{"compound": "CdRb2SiTe4", "space_group": "I-42m", "method": "HSE06", "conduction-band effective mass [m₀]": 0.39}
{"compound": "ZrNb2SeTe5", "space_group": "P3m1", "system": "+2.4% biaxial strain in the (0001) plane, other dimensions held", "method": "r2SCAN+D3(BJ)", "average distance from each atom to its closest neighbor [Å]": 2.806, "shortest Nb–neighbor distance in the first coordination shell [Å]": 2.650, "maximum first-shell bond length around niobium [Å]": 2.842}
{"compound": "CuPtRhTi", "space_group": "Pmmm", "system": "at 6 GPa", "method": "r2SCAN", "maximum first-shell bond length around titanium [Å]": 2.775, "relative volume change [%]": -2.483}
{"compound": "Cd6SSe2Te3", "space_group": "Pm", "method": "PET-OMAD-S (machine-learned potential)", "Hill shear modulus [GPa]": 14.14, "VRH Young's modulus [GPa]": 38.46, "Poisson's ratio (Voigt–Reuss–Hill average)": 0.360, "longitudinal sound speed in the polycrystalline material [km s⁻¹]": 3.373, "shear sound speed (polycrystalline) [km s⁻¹]": 1.578, "Debye characteristic temperature from elastic data [K]": 169.5}
{"compound": "Al2Cu2PtCoZr2", "space_group": "P-4m2", "method": "HISS", "calculated Eg [eV]": 0.00}
{"compound": "SrRhAg2F8", "space_group": "I-4m2", "system": "at 2 GPa", "method": "PET-OMat-S (machine-learned potential)", "average volume per atom [Å3/atom]": 13.9}
{"compound": "NbScO4", "space_group": "Cmmm", "method": "r2SCAN", "bulk modulus B [GPa]": 202}
{"compound": "HfVCr2N2", "space_group": "Amm2", "method": "PBEsol", "average volume per atom [Å3/atom]": 11.0}
{"compound": "Ta2AlLuN4O2", "space_group": "Fmm2", "method": "r2SCAN+rVV10", "remark": "doubtful: the gap is so narrow that the bands may be crossed or inverted", "calculated Eg [eV]": 0.03}
{"compound": "AlNbHf2", "space_group": "Cmcm", "system": "-2% uniaxial strain along [001]", "method": "r2SCAN", "maximum first-shell bond length around hafnium [Å]": 3.338, "average lateral strain [%]": 0.624}
{"compound": "Pb3STe2", "space_group": "P3m1", "method": "r2SCAN", "direction-averaged hole mass mh (harmonic mean) [m₀]": 0.327}
{"compound": "fcc Fe", "space_group": "Fm-3m", "measured": "band gap = 0 eV (gamma, metallic, no gap)", "method": "r2SCAN+SOC", "calculated Eg [eV]": 0.00}
{"compound": "Fe2HfGe", "space_group": "Fm-3m", "method": "vdW-DF", "Poisson's ratio (Voigt–Reuss–Hill average)": 0.271, "longitudinal sound speed in the polycrystalline material [km s⁻¹]": 5.902, "shear sound speed (polycrystalline) [km s⁻¹]": 3.308, "Debye characteristic temperature from elastic data [K]": 455.2}
{"compound": "Cr2Nb2WN5", "space_group": "Imm2", "method": "r2SCAN", "net spin moment [μB per atom]": 0.48}
{"compound": "InMoMg2O6", "space_group": "R3", "system": "+1% biaxial strain in the (0001) plane", "method": "PBEsol+DMFT", "highest long-lived on-site d-electron moment in the paramagnetic (PM) phase [μB]": 0.836, "largest instantaneous d-electron local moment [μB]": 1.631}
{"compound": "TiCaSiGeO7", "space_group": "P1", "system": "on the lattice of CaZrSiGeO7", "method": "HSE06", "average distance from each atom to its closest neighbor [Å]": 1.777, "mean bond length between the Ti site and its 6 nearest neighbours [Å]": 2.026}
{"compound": "Zr5VC6", "space_group": "C2/m", "method": "PBEsol", "calculated Eg [eV]": 0.00}
{"compound": "Cu5Ag", "space_group": "P-62m", "method": "r2SCAN", "volumetric mass density [g cm⁻³]": 9.436, "average distance from each atom to its closest neighbor [Å]": 2.559, "unit cell dimension a [Å]": 4.523, "c-axis lattice parameter [Å]": 4.228, "mean bond length between the Ag site and its 12 nearest neighbours [Å]": 2.632}
{"compound": "PdIrSi2", "space_group": "Pmc21", "method": "r2SCAN", "average volume per atom [Å3/atom]": 14.5}
{"compound": "Ta8Zn", "space_group": "I4/mmm", "method": "PET-OMAD-S (machine-learned potential)", "ΔHf [eV per atom]": 0.04}
{"compound": "GeSi13", "space_group": "Cm", "system": "-1.6% uniaxial strain along [010]", "method": "GFN1-xTB (tight binding)", "remark": "doubtful: the gap is so narrow that the bands may be inverted", "direction-averaged hole mass mh (harmonic mean) [m₀]": 0.288}
{"compound": "AlPtZr", "space_group": "P-62m", "method": "OFR2", "remark": "doubtful: it relaxed to a cell whose proportions differ from the given one's by over 8%", "average volume per atom [Å3/atom]": 17.5}
{"compound": "zinc-blende CdTe", "space_group": "F-43m", "system": "+4.5% shear strain between [001] and [110]", "measured": "unstrained CdTe (zincblende, F-43m): band gap = 1.43 eV (298 K)", "method": "B3LYP", "calculated minimum direct band gap [eV]": 1.646}
{"compound": "Co6W7", "space_group": "R-3m", "system": "+2.4% biaxial strain in the (10-10) plane, other dimensions held", "method": "HSEsol", "calculated Eg [eV]": 0.00}
{"compound": "RuNb11", "space_group": "Immm", "system": "+3% uniaxial strain along [010]", "method": "r2SCAN", "density of electronic states g(E) within roughly 0.4 eV on either side of the Fermi level [states/eV per atom]": 1.087, "strain energy per atom [meV per atom]": 9.672, "applied uniaxial stress (σ > 0 for tension) [GPa]": 5.874}
{"compound": "Ag3RbBr6", "space_group": "Cmmm", "system": "on the lattice of RbAg3Cl6", "method": "PBEsol", "density of electronic states g(E) within roughly 0.2 eV on either side of the Fermi level [states/eV per atom]": 0.299}
{"compound": "Ni5Co6Ir", "space_group": "Cmmm", "system": "+4.5% uniaxial strain along [001], other dimensions held", "method": "PET-OMat-S (machine-learned potential)", "strain energy per atom [meV per atom]": 18.77, "applied uniaxial stress (σ > 0 for tension) [GPa]": 11.72}
{"compound": "AlCs3F6", "space_group": "I4/m", "method": "rev-vdW-DF2", "remark": "doubtful: it includes the strain energy of another functional's geometry", "ΔHf [eV per atom]": -3.25}
{"compound": "NbLi3O4", "space_group": "I-42m", "method": "HSE06", "calculated minimum direct band gap [eV]": 7.093, "direction-averaged hole mass mh (harmonic mean) [m₀]": 1.987}
{"compound": "Ta3In2Se6", "space_group": "R32", "method": "PET-MAD-S 1.6 (machine-learned potential)", "remark": "without LO-TO splitting", "highest-frequency Γ mode without LO–TO splitting [cm-1]": 257}
{"compound": "Ni4Co", "space_group": "I4/mmm", "method": "LDA", "lowest optical phonon frequency at Γ (imaginary shown as negative) [cm-1]": 138.2}
{"compound": "Ir2Si", "space_group": "P-62m", "method": "AM05", "density of electronic states g(E) within roughly 0.2 eV on either side of the Fermi level [states/eV per atom]": 0.890}